First-principles data

Compound	Space group	Case	Theory	Remark	Result	measured
Fe2IrCo	Cmmm, orthorhombic	-	r2SCAN	-	D(E) averaged from about 0.2 eV below to about 0.2 eV above EF 0.632 states/eV per atom; spin polarisation near the Fermi level -36.82 %; max. atomic spin moment ms 3.079 μB	-
Ba2MnGaO5	Ima2, orthorhombic	-	PBE+U	-	lattice constant a 16.87 Å; cell length b 5.802 Å; lattice constant c 5.668 Å	-
PbZnSeTe	R3m, rhombohedral	-	PBEsol	-	lowest optical-branch frequency at the BZ center (negative for an imaginary mode) 22.96 1/cm	-
cubic Cs3Sb	-	-	PBE	-	V/N 51 Å3/atom	-
hexagonal GaN	-	-	PBEsol	-	lowest optical-branch frequency at the BZ center (negative for an imaginary mode) 137.9 1/cm; orientationally averaged electronic relative permittivity εr,∞ 5.832; static refractive index n(0) averaged over directions 2.415	electronic permittivity 5.35, refractive index 2.5 (wurtzite)
Hf2Ti3CN4	C2/m, monoclinic	-	PET-OMat-S (machine-learned potential)	-	lowest optical-branch frequency at the BZ center (negative for an imaginary mode) 142.9 1/cm	-
kyanite (Al2SiO5)	P-1	+3% uniaxial strain along [001], other dimensions held	PET-MAD-S 1.6 (machine-learned potential)	-	E_strained − E_unstrained 8.609 meV per atom; σ (uniaxial, tension positive) 9.822 GPa	-
BiAlO3	R3m, rhombohedral	biaxial ε∥ = -1.2%, (0001) plane	r2SCAN	-	lattice constant a 5.305 Å; lattice constant c 6.739 Å; ρ 8.613 g/cm³; mean NN distance 1.935 Å; (0001) out-of-plane strain 0.320 %	unstrained BiAlO3 (perovskite, R3c): density 8.201 g/cm³ (from unit-cell volume)
Pb3Hf2SnO9	Pm, monoclinic	-	r2SCAN	doubtful	me* 0.36 m_e	-
Cu2NiAl	Fm-3m, cubic	-	r2SCAN+rVV10	-	calculated E_gap 0.0 eV	-
phenacite-type Ge3N4	-	biaxial ε∥ = +0.5%, (0001) plane	PBE	-	E_strained − E_unstrained 0.591 meV per atom; direction-averaged in-plane stress σip (positive for tension) 1.954 GPa	-
Ta2O5	Pmm2, orthorhombic	+0.5% uniaxial deformation along [001]	r2SCAN	-	mh* (harmonic average over directions) 1.819 m_e; E_strained − E_unstrained 0.292 meV per atom; σ (uniaxial, tension positive) 1.646 GPa	-